Simulation summary

1. Ba2Mn2As2O (C2/m): DFT-HSE06 calculated Eg^dir 1.62 eV
2. orthorhombic ZnGdCsO3 (#63): DFT-r2SCAN calculated Eg^dir 3.44 eV